Simulation summary

r2SCAN meta-GGA predicts that the Ti_Sn defect in rutile tin dioxide (charge 0, atom: O with 1 Ti at 2.00 Å and 2 Sn at 2.08 Å, 2.0 Å from the defect) has a Bader charge of O (ground state) of -1.25 e and a change in the Bader charge of O (from the perfect crystal) of 0.04 e.